Simulation summary

formula & space group & functional & shear modulus [GPa] & Young's modulus [GPa] & Poisson ratio & density [g/cm³] & hydrostatic bulk modulus [GPa] & universal anisotropy index \\
\hline
CuAgGa & C2/m, monoclinic & r2SCAN meta-GGA & 31.3 & 85.6 & 0.37 & 8.88 & 104 & 2.9 \\
NbFe$_4$Rh & F-43m, cubic & r2SCAN meta-GGA & 86.6 & 225 & 0.30 & 8.89 & 188 & 0.20 \\
Pd$_6$PtAu & C2/m, monoclinic & r2SCAN meta-GGA & 53.9 & 148 & 0.37 & 14 & 189 & 0.79 \\
Y2RhIrGa & Imm2 & r2SCAN meta-GGA & 38.7 & 105 & 0.36 & 9.00 & 121 & 1.4 \\